Calculations on a (1 0 1) slab of NbRh (P4/mmm, No. 123) with r2SCAN (remark: on (101), O next to Nb, H to Nb and Rh, at a higher saddle than the lowest, with the bond at 1.14 Å) yield a r2SCAN transition-state energy for H2O dissociation of -0.671 eV. Calculations on a (0 0 1) slab of Hf2Ni2Pd (P4/mbm, No. 127) with r2SCAN (remark: on the Hf side of (001), next to Hf, at a higher saddle than the lowest, with the bond at 1.23 Å) yield a r2SCAN transition-state energy for H2O dissociation of -0.746 eV.